Calculated properties

trigonal ordered W₀.₅Mo₀.₅SiP₃ (P3̄m1) by rev-vdW-DF2 → D_calc 4.84 g/cm³, formation energy with respect to competing phases 29 meV/atom